* OH-terminated α-Al₂O₃(0001) with terminal and bridging OH densities of 5.1 and 5.1 nm⁻², respectively, surface O atom (bonded to 2 H and Al; donating 2 H bonds to O; 0.3 Å below the adsorbate-free surface's top heavy atom) beside intact adsorbed acetylacetone (enol), coverage 0.73 per nm²: r²SCAN ΔSCF on r²SCAN+rVV10 geometries (remark: a bond of the surface opens) core-level O 1s binding energy (from the vacuum level of the adsorbate-free surface, calibrated to one measured line) 539.23 eV, core-level O 1s binding-energy shift (relative to the substrate's own line) 2.71 eV, initial-state part of the O 1s shift (relative to the substrate's own line) 1.65 eV, final-state (screening) part of the O 1s shift (relative to the substrate's own line) 1.06 eV
* a-InGaZnO (In:Ga:Zn = 1:2:1), O atom (bonded to 1 In, 1 Ga and 1 Zn; 2.87 Å from the defect) at interstitial H (charge -1; as H on metal; nearest metals Zn at 1.7 Å, Ga at 1.9 Å, Zn at 2.4 Å, Ga at 2.5 Å and In at 3.4 Å): DFT (r2SCAN) (remark: not checked against measurements; a learned potential made the glass; usually not the lowest form at this charge; without the cell's charged background, about 0.2 eV higher per unit of positive charge; with the core hole its sign may differ) initial-state O 1s binding-energy shift (relative to its element's mean in the defect-free film) -0.11 eV, initial-state O 1s binding-energy shift (relative to the same atom without the defect) -0.16 eV
* TiN(111), with a full layer of O in the places of the next N, and H on one O in three, Cl atom (bonded to Ta; one of 4 alike) of intact adsorbed TaCl5, coverage 1.08 per nm²: r²SCAN on r²SCAN+rVV10 geometries (remark: an idealized termination; a bond of the surface opens) Bader charge of Cl (ground state) -0.53 e, Bader charge of Cl (with the core hole, counting its charge) 0.03 e, adsorbate's gain of Bader electrons with the core hole (which overstates the charge transfer) 0.86, range of the initial-state Cl 2p3/2 shifts over the like atoms (highest less lowest) 0.53 eV
* NbAl3 [I4/mmm], interstitial Cl, most stable site, Cl taken from Cl2 gas: PBEsol on rescaled r²SCAN geometries (remark: not checked against measurements) solution energy (without zero-point energy) 4.71 eV, solution energy (with zero-point energy from r2SCAN) 4.75 eV